DFT results

Within DFT (PBEsol), an atomically thin sheet of TiVTe₄ is found to have a theoretical energy band gap of 0.0 eV.
Within DFT (PBEsol), Pt₃Au₅ (#99) is found to have a theoretical energy band gap of 0.0 eV.